Formula; Space group; Case; Method; Remark; Result
cubic AuBiCa; -; r²SCAN geometry; LAK + Boltzmann transport with a constant relaxation time; "the same calculation in r2SCAN missed its lab check on Hall coefficients for a constant mean free path; without dispersion, so weakly bound layers or chains may lie too far apart"; ordinary RH at 295 K (low-field limit, negative if electron-like) -71.8 ×10⁻¹⁰ m³/C
BaCu₂P₄; Fddd, no. 70; r2SCAN-optimized geometry with lattice parameters a < b < c; HSE06 + Boltzmann transport with a constant relaxation time; "the same calculation in r2SCAN missed its lab check on Hall coefficients for a constant mean free path; its Fermi surface is small, so slight doping could change this greatly"; "ordinary RH at 295 K (H ∥ a, low-field limit, negative if electron-like) -68.0 ×10⁻¹⁰ m³/C; ordinary Hall coefficient for B ∥ b and ωcτ ≪ 1 at 295 K (RH < 0 for electrons) 144 ×10⁻¹⁰ m³/C; low-field ordinary Hall coefficient RH at 295 K for B ∥ c 4.96 ×10⁻¹⁰ m³/C; directionally averaged low-field Hall coefficient R0 at T = 295 K 27.0 ×10⁻¹⁰ m³/C"
L12 Cu₃Pd; Pm3̄m, no. 221; -; PBEsol + Boltzmann transport with electron-phonon scattering; the same calculation in r2SCAN missed its lab check on Hall coefficients for a constant mean free path; "ordinary RH at 295 K (low-field limit, negative if electron-like) -0.650 ×10⁻¹⁰ m³/C; lattice-scattering-limited Hall mobility at 295 K 25 cm²/Vs"
As₂BaCu₂; I4/mmm, no. 139; r²SCAN geometry; PBEsol + Boltzmann transport with a constant relaxation time; the same calculation in r2SCAN missed its lab check on Hall coefficients for a constant mean free path; "ordinary RH at 295 K (H ∥ a, low-field limit, negative if electron-like) 2.26 ×10⁻¹⁰ m³/C; low-field ordinary Hall coefficient RH at 295 K for B ∥ c 0.620 ×10⁻¹⁰ m³/C; directionally averaged low-field Hall coefficient R0 at T = 295 K 1.71 ×10⁻¹⁰ m³/C"
Hf₂Pd; I4/mmm, no. 139; r²SCAN geometry; LAK + Boltzmann transport with a constant mean free path; the same calculation in r2SCAN missed its lab check; "ordinary RH at 295 K (H ∥ a, low-field limit, negative if electron-like) 2.61 ×10⁻¹⁰ m³/C; low-field ordinary Hall coefficient RH at 295 K for B ∥ c -1.01 ×10⁻¹⁰ m³/C; directionally averaged low-field Hall coefficient R0 at T = 295 K 1.40 ×10⁻¹⁰ m³/C"
Ga₃Re; P4₂/mnm, no. 136; r²SCAN geometry; PBEsol + Boltzmann transport with a constant mean free path; the same calculation in r2SCAN missed its lab check; "ordinary RH at 295 K (H ∥ a, low-field limit, negative if electron-like) 5.30 ×10⁻¹⁰ m³/C; low-field ordinary Hall coefficient RH at 295 K for B ∥ c -20.9 ×10⁻¹⁰ m³/C; directionally averaged low-field Hall coefficient R0 at T = 295 K -3.43 ×10⁻¹⁰ m³/C"
Rh₃V; Pm3̄m, no. 221; r²SCAN geometry; PBEsol + Boltzmann transport with a constant relaxation time; the same calculation in r2SCAN missed its lab check on Hall coefficients for a constant mean free path; ordinary RH at 295 K (low-field limit, negative if electron-like) 2.98 ×10⁻¹⁰ m³/C
AlB2-type B₂Y; P6/mmm, no. 191; r²SCAN geometry; LAK + Boltzmann transport with a constant mean free path; "the same calculation in r2SCAN missed its lab check; the mean Hall coefficient's sign depends on the scattering that is assumed"; "ordinary RH at 295 K (H ∥ a, low-field limit, negative if electron-like) 0.947 ×10⁻¹⁰ m³/C; low-field ordinary Hall coefficient RH at 295 K for B ∥ c -0.774 ×10⁻¹⁰ m³/C; directionally averaged low-field Hall coefficient R0 at T = 295 K 0.373 ×10⁻¹⁰ m³/C"
BNi₃; Pnma, no. 62; r²SCAN meta-GGA geometry, axes labelled b, a, c from longest to shortest; LAK + Boltzmann transport with a constant mean free path; "the same calculation in r2SCAN missed its lab check; a component's sign depends on the scattering that is assumed"; "ordinary RH at 295 K (H ∥ a, low-field limit, negative if electron-like) 0.200 ×10⁻¹⁰ m³/C; ordinary Hall coefficient for B ∥ b and ωcτ ≪ 1 at 295 K (RH < 0 for electrons) -0.029 ×10⁻¹⁰ m³/C; low-field ordinary Hall coefficient RH at 295 K for B ∥ c -2.29 ×10⁻¹⁰ m³/C; directionally averaged low-field Hall coefficient R0 at T = 295 K -0.706 ×10⁻¹⁰ m³/C"
B₂La₃N₃Ni₂; I4/mmm, no. 139; r²SCAN geometry; r2SCAN + Boltzmann transport with a constant relaxation time; "this method missed its lab check on Hall coefficients for a constant mean free path; so anisotropic that a polycrystal's value can lie far from the mean"; "ordinary RH at 295 K (H ∥ a, low-field limit, negative if electron-like) -5.18 ×10⁻¹⁰ m³/C; low-field ordinary Hall coefficient RH at 295 K for B ∥ c -1.64 ×10⁻¹⁰ m³/C; directionally averaged low-field Hall coefficient R0 at T = 295 K -4.00 ×10⁻¹⁰ m³/C"
A15 GaMo₃; -; r²SCAN geometry; HSE06 + Boltzmann transport with a constant mean free path; the same calculation in r2SCAN missed its lab check; ordinary RH at 295 K (low-field limit, negative if electron-like) -2.23 ×10⁻¹⁰ m³/C
AuGaLi₂; F4̄3m, no. 216; r²SCAN geometry; LAK + Boltzmann transport with a constant relaxation time; the same calculation in r2SCAN missed its lab check on Hall coefficients for a constant mean free path; ordinary RH at 295 K (low-field limit, negative if electron-like) 1.04 ×10⁻¹⁰ m³/C
Ge₄LaRh₆; P6̄m2, no. 187; r²SCAN geometry; PBEsol + Boltzmann transport with a constant mean free path; the same calculation in r2SCAN missed its lab check; "ordinary RH at 295 K (H ∥ a, low-field limit, negative if electron-like) 3.95 ×10⁻¹⁰ m³/C; low-field ordinary Hall coefficient RH at 295 K for B ∥ c -9.78 ×10⁻¹⁰ m³/C; directionally averaged low-field Hall coefficient R0 at T = 295 K -0.630 ×10⁻¹⁰ m³/C"
BLaNNi; P4/nmm, no. 129; r²SCAN geometry; LAK + Boltzmann transport with a constant relaxation time; the same calculation in r2SCAN missed its lab check on Hall coefficients for a constant mean free path; "ordinary RH at 295 K (H ∥ a, low-field limit, negative if electron-like) -2.04 ×10⁻¹⁰ m³/C; low-field ordinary Hall coefficient RH at 295 K for B ∥ c -0.626 ×10⁻¹⁰ m³/C; directionally averaged low-field Hall coefficient R0 at T = 295 K -1.57 ×10⁻¹⁰ m³/C"
La4C2Cl5; Immm; r2SCAN structure, axes a < b < c; HSE06 + Boltzmann transport with a constant relaxation time; "the same calculation in r2SCAN missed its lab check on Hall coefficients for a constant mean free path; without dispersion, so weakly bound layers or chains may lie too far apart; a component's sign depends on the scattering that is assumed; may not be converged; so anisotropic that a polycrystal's value can lie far from the mean; numerically unsure, as it hardly conducts in one direction"; "ordinary RH at 295 K (H ∥ a, low-field limit, negative if electron-like) -35.9 ×10⁻¹⁰ m³/C; ordinary Hall coefficient for B ∥ b and ωcτ ≪ 1 at 295 K (RH < 0 for electrons) -20.3 ×10⁻¹⁰ m³/C; low-field ordinary Hall coefficient RH at 295 K for B ∥ c -20.1 ×10⁻¹⁰ m³/C; directionally averaged low-field Hall coefficient R0 at T = 295 K -25.4 ×10⁻¹⁰ m³/C"
AuInY; P6̄2m, no. 189; r²SCAN geometry; PBEsol + Boltzmann transport with a constant relaxation time; "the same calculation in r2SCAN missed its lab check on Hall coefficients for a constant mean free path; so anisotropic that a polycrystal's value can lie far from the mean"; "ordinary RH at 295 K (H ∥ a, low-field limit, negative if electron-like) 3.46 ×10⁻¹⁰ m³/C; low-field ordinary Hall coefficient RH at 295 K for B ∥ c 71.8 ×10⁻¹⁰ m³/C; directionally averaged low-field Hall coefficient R0 at T = 295 K 26.2 ×10⁻¹⁰ m³/C"
AgLuSn; P6̄2m, no. 189; r²SCAN geometry; HSE06 + Boltzmann transport with a constant relaxation time; "the same calculation in r2SCAN missed its lab check on Hall coefficients for a constant mean free path; so anisotropic that a polycrystal's value can lie far from the mean"; "ordinary RH at 295 K (H ∥ a, low-field limit, negative if electron-like) -23.4 ×10⁻¹⁰ m³/C; low-field ordinary Hall coefficient RH at 295 K for B ∥ c 88.8 ×10⁻¹⁰ m³/C; directionally averaged low-field Hall coefficient R0 at T = 295 K 14.0 ×10⁻¹⁰ m³/C"
LiBaGe2; Pnma; r2SCAN structure, axes b < a < c; LAK + Boltzmann transport with a constant relaxation time; "the same calculation in r2SCAN missed its lab check on Hall coefficients for a constant mean free path; the mean Hall coefficient's sign depends on the scattering that is assumed; so anisotropic that a polycrystal's value can lie far from the mean"; "ordinary RH at 295 K (H ∥ a, low-field limit, negative if electron-like) 5.66 ×10⁻¹⁰ m³/C; ordinary Hall coefficient for B ∥ b and ωcτ ≪ 1 at 295 K (RH < 0 for electrons) 3.23 ×10⁻¹⁰ m³/C; low-field ordinary Hall coefficient RH at 295 K for B ∥ c 3.16 ×10⁻¹⁰ m³/C; directionally averaged low-field Hall coefficient R0 at T = 295 K 4.02 ×10⁻¹⁰ m³/C"
P₄Zr₇; C2/m, no. 12; r2SCAN-relaxed structure, b < c < a; r2SCAN + SOC + Boltzmann transport with a constant relaxation time; "the same calculation in r2SCAN missed its lab check on Hall coefficients for a constant mean free path; the mean Hall coefficient's sign depends on the scattering that is assumed; so anisotropic that a polycrystal's value can lie far from the mean"; directionally averaged low-field Hall coefficient R0 at T = 295 K 4.40 ×10⁻¹⁰ m³/C
CaSn3; Pm-3m; r2SCAN structure; r2SCAN + Boltzmann transport with a constant mean free path; "this method missed its lab check; the lattice has imaginary phonons at 295 K in one or more functionals; the bands' parts of the mean Hall coefficient nearly cancel, so unequal scattering could change even its sign"; ordinary RH at 295 K (low-field limit, negative if electron-like) 3.52 ×10⁻¹⁰ m³/C
Pt5Ga3; Cmmm; r2SCAN structure, axes c < a < b; r2SCAN + SOC + Boltzmann transport with a constant mean free path; "the same calculation in r2SCAN missed its lab check; the lattice has imaginary phonons at 295 K in one or more functionals; so anisotropic that a polycrystal's value can lie far from the mean"; "ordinary RH at 295 K (H ∥ a, low-field limit, negative if electron-like) -3.79 ×10⁻¹⁰ m³/C; ordinary Hall coefficient for B ∥ b and ωcτ ≪ 1 at 295 K (RH < 0 for electrons) -2.86 ×10⁻¹⁰ m³/C; low-field ordinary Hall coefficient RH at 295 K for B ∥ c -1.98 ×10⁻¹⁰ m³/C; directionally averaged low-field Hall coefficient R0 at T = 295 K -2.88 ×10⁻¹⁰ m³/C"
Ag₂InMg; Fm3̄m, no. 225; r²SCAN geometry; r2SCAN + Boltzmann transport with a constant relaxation time; "this method missed its lab check on Hall coefficients for a constant mean free path; the lattice has imaginary phonons at 295 K in one or more functionals"; ordinary RH at 295 K (low-field limit, negative if electron-like) 1.56 ×10⁻¹⁰ m³/C
Li₄Sb₄Sr₃; Immm, no. 71; r2SCAN-optimized geometry with lattice parameters a < b < c; LAK + Boltzmann transport with a constant mean free path; "the same calculation in r2SCAN missed its lab check; without dispersion, so weakly bound layers or chains may lie too far apart; its Fermi surface is small, so slight doping could change this greatly; a component's sign depends on the scattering that is assumed; so anisotropic that a polycrystal's value can lie far from the mean"; "ordinary RH at 295 K (H ∥ a, low-field limit, negative if electron-like) 102 ×10⁻¹⁰ m³/C; ordinary Hall coefficient for B ∥ b and ωcτ ≪ 1 at 295 K (RH < 0 for electrons) 265 ×10⁻¹⁰ m³/C; low-field ordinary Hall coefficient RH at 295 K for B ∥ c -54.9 ×10⁻¹⁰ m³/C; directionally averaged low-field Hall coefficient R0 at T = 295 K 104 ×10⁻¹⁰ m³/C"
LaB2C2; P4/mbm; r2SCAN structure; r2SCAN + Boltzmann transport with a constant mean free path; this method missed its lab check; "ordinary RH at 295 K (H ∥ a, low-field limit, negative if electron-like) -3.02 ×10⁻¹⁰ m³/C; low-field ordinary Hall coefficient RH at 295 K for B ∥ c -3.21 ×10⁻¹⁰ m³/C; directionally averaged low-field Hall coefficient R0 at T = 295 K -3.08 ×10⁻¹⁰ m³/C"
Ni3Sn-type CdMg₃; -; r²SCAN geometry; LAK + Boltzmann transport with a constant mean free path; the same calculation in r2SCAN missed its lab check; "ordinary RH at 295 K (H ∥ a, low-field limit, negative if electron-like) 1.38 ×10⁻¹⁰ m³/C; low-field ordinary Hall coefficient RH at 295 K for B ∥ c 2.12 ×10⁻¹⁰ m³/C; directionally averaged low-field Hall coefficient R0 at T = 295 K 1.63 ×10⁻¹⁰ m³/C"
ZrSi2-type Ge₂Lu; -; r²SCAN meta-GGA geometry, axes labelled b, a, c from longest to shortest; r2SCAN + Boltzmann transport with a constant relaxation time; "this method missed its lab check on Hall coefficients for a constant mean free path; so anisotropic that a polycrystal's value can lie far from the mean"; "ordinary RH at 295 K (H ∥ a, low-field limit, negative if electron-like) 1.16 ×10⁻¹⁰ m³/C; ordinary Hall coefficient for B ∥ b and ωcτ ≪ 1 at 295 K (RH < 0 for electrons) -0.029 ×10⁻¹⁰ m³/C; low-field ordinary Hall coefficient RH at 295 K for B ∥ c 2.70 ×10⁻¹⁰ m³/C; directionally averaged low-field Hall coefficient R0 at T = 295 K 1.27 ×10⁻¹⁰ m³/C"
NbPtGe; Pnma; r2SCAN structure, axes b < a < c; HSE06 + Boltzmann transport with a constant mean free path; the same calculation in r2SCAN missed its lab check; "ordinary RH at 295 K (H ∥ a, low-field limit, negative if electron-like) -1.61 ×10⁻¹⁰ m³/C; ordinary Hall coefficient for B ∥ b and ωcτ ≪ 1 at 295 K (RH < 0 for electrons) -7.98 ×10⁻¹⁰ m³/C; low-field ordinary Hall coefficient RH at 295 K for B ∥ c -3.86 ×10⁻¹⁰ m³/C; directionally averaged low-field Hall coefficient R0 at T = 295 K -4.48 ×10⁻¹⁰ m³/C"
AlNZr₃; Cmcm, no. 63; r2SCAN cell and atomic positions, with b > c > a; r2SCAN + SOC + Boltzmann transport with a constant mean free path; "the same calculation in r2SCAN missed its lab check; so anisotropic that a polycrystal's value can lie far from the mean"; "ordinary RH at 295 K (H ∥ a, low-field limit, negative if electron-like) 13.7 ×10⁻¹⁰ m³/C; ordinary Hall coefficient for B ∥ b and ωcτ ≪ 1 at 295 K (RH < 0 for electrons) 1.23 ×10⁻¹⁰ m³/C; low-field ordinary Hall coefficient RH at 295 K for B ∥ c -1.76 ×10⁻¹⁰ m³/C; directionally averaged low-field Hall coefficient R0 at T = 295 K 4.38 ×10⁻¹⁰ m³/C"
Hf3Al3C5; P63/mmc; r2SCAN structure; LAK + Boltzmann transport with a constant relaxation time; "the same calculation in r2SCAN missed its lab check on Hall coefficients for a constant mean free path; so anisotropic that a polycrystal's value can lie far from the mean; numerically unsure, as it hardly conducts in one direction"; "ordinary RH at 295 K (H ∥ a, low-field limit, negative if electron-like) -6.38 ×10⁻¹⁰ m³/C; low-field ordinary Hall coefficient RH at 295 K for B ∥ c -5.23 ×10⁻¹⁰ m³/C; directionally averaged low-field Hall coefficient R0 at T = 295 K -6.00 ×10⁻¹⁰ m³/C"
PtSnSr; Pnma, no. 62; r2SCAN-optimized geometry with lattice parameters b < a < c; HSE06 + Boltzmann transport with a constant relaxation time; "the same calculation in r2SCAN missed its lab check on Hall coefficients for a constant mean free path; the mean Hall coefficient's sign depends on the scattering that is assumed"; "ordinary RH at 295 K (H ∥ a, low-field limit, negative if electron-like) 5.63 ×10⁻¹⁰ m³/C; ordinary Hall coefficient for B ∥ b and ωcτ ≪ 1 at 295 K (RH < 0 for electrons) -2.41 ×10⁻¹⁰ m³/C; low-field ordinary Hall coefficient RH at 295 K for B ∥ c 2.50 ×10⁻¹⁰ m³/C; directionally averaged low-field Hall coefficient R0 at T = 295 K 1.91 ×10⁻¹⁰ m³/C"
B₂CoW₂; Immm, no. 71; r2SCAN-optimized geometry with lattice parameters a < b < c; r2SCAN + Boltzmann transport with a constant mean free path; "this method missed its lab check; the mean Hall coefficient's sign depends on the scattering that is assumed"; "ordinary RH at 295 K (H ∥ a, low-field limit, negative if electron-like) 0.530 ×10⁻¹⁰ m³/C; ordinary Hall coefficient for B ∥ b and ωcτ ≪ 1 at 295 K (RH < 0 for electrons) -0.511 ×10⁻¹⁰ m³/C; low-field ordinary Hall coefficient RH at 295 K for B ∥ c 1.84 ×10⁻¹⁰ m³/C; directionally averaged low-field Hall coefficient R0 at T = 295 K 0.621 ×10⁻¹⁰ m³/C"
NbSe3; P21/m; r2SCAN structure, axes b < a < c; LAK + Boltzmann transport with a constant mean free path; "the same calculation in r2SCAN missed its lab check; without dispersion, so weakly bound layers or chains may lie too far apart; so anisotropic that a polycrystal's value can lie far from the mean; numerically unsure, as it hardly conducts in one direction"; directionally averaged low-field Hall coefficient R0 at T = 295 K -62.6 ×10⁻¹⁰ m³/C